First-principles data

Hf2NbB4 (Immm)
functional: DFT-PBEsol
cell volume per atom: 11.0 Å³/atom

CsCr5Se8 (C2/m, no. 12), at p = 1 GPa
functional: PET-OMat-S (machine-learned potential)
cell volume per atom: 22.1 Å³/atom

Fe7Pt (Pmmm)
functional: MACE-MPA-0 (machine-learned potential)
cell volume per atom: 12.5 Å³/atom

C6H2Br2N2O (P2_12_12_1, no. 19), at p = 1 GPa
functional: DFT (LDA)
electron effective mass: 3.59 m0